Simulation summary

optB88-vdW run on Chevrel-phase Mo6AgSe8 (remark: doubtful: it includes the strain energy of another functional's geometry) finished: formation energy = -0.44 eV/atom
LDA run on Rh6PtCu in C2/m (remark: doubtful: it includes the strain energy of another functional's geometry) finished: formation energy = 0.04 eV/atom
HSE06 run on MoRu4Al3 in P4/mmm finished: formation energy = -0.77 eV/atom
MS0 run on HfZr3P4 in P3m1 (remark: doubtful: it includes the strain energy of another functional's geometry) finished: formation energy = -1.40 eV/atom
rSCAN run on Ga2AlB2As5 in P1 (remark: doubtful: it includes the strain energy of another functional's geometry) finished: formation energy = -0.21 eV/atom
PBEsol run on Cu6AuSn in P-6m2 finished: formation energy = -0.03 eV/atom
r2SCAN+SOC run on LaPdCuZn in R3m finished: formation energy = -0.51 eV/atom
RPA@r2SCAN run on ZnBH5 in C2/c finished: formation energy = 0.06 eV/atom
SevenNet-l3i5 (machine-learned potential) run on TaNbAs2P2 in Pm finished: formation energy = -0.59 eV/atom
PBEsol run on Hf4Ru5Ga in P4/mmm finished: formation energy = -0.70 eV/atom
HSE06 run on TaAsS in Immm finished: formation energy = -0.73 eV/atom
r²SCAN run on PbCd2SSe2 in Cm finished: formation energy = -0.65 eV/atom